First-principles data

cesium rubidium telluride (Cs3RbTe2) (P-4m2), neutral missing tellurium atom, 24-atom cell, μ_i = μ_i(pure element)
functional: SevenNet-l3i5+D3(BJ) (machine-learned potential)
E_form: 1.66 eV

Cd2SSe (I4_1/amd), neutral cadmium self-interstitial, 32-atom cell, μ_i = μ_i(pure element)
functional: DFT-HSE06
remark: doubtful: it includes the strain energy of another functional's geometry
E_form: 2.19 eV